Computed values

Task: estimate the DFT-r2SCAN result for Zr3TiN5 [Cm].
Answer: modulus of elasticity in shear 120 GPa and modulus of elasticity 303 GPa

Q: What does DFT-r2SCAN give for triclinic protactinium tin oxide (Pa₂SnO₆) [P1̄]?
A: The modulus of elasticity in shear is 50 GPa and the modulus of elasticity is 131 GPa.